## 3C-carborundum (space group F-43m), Mn-on-C substitution, q = +2, spin moment 3 μB, Mn relaxed off-site into an interstitial-vacancy-like configuration, defect density 1e20 cm⁻³, without phonon-carrier scattering
r2SCAN + T-matrix and Boltzmann transport results
remark: this method missed its lab check on dopants that give free carriers; leaves out scattering by the defect's spin or reorientation
average phonon-defect scattering rate at 2 THz due to the mass difference only: 0.17 ns⁻¹
average phonon-defect scattering rate at 3 THz due to the mass difference only: 1.0 ns⁻¹
average phonon-defect scattering rate at 4 THz due to the mass difference only: 4.4 ns⁻¹
average phonon-defect scattering rate at 6 THz due to the mass difference only: 56 ns⁻¹
average phonon-defect scattering rate at 8 THz due to the mass difference only: 120 ns⁻¹
average phonon-defect scattering rate at 12 THz due to the mass difference only: 45 ns⁻¹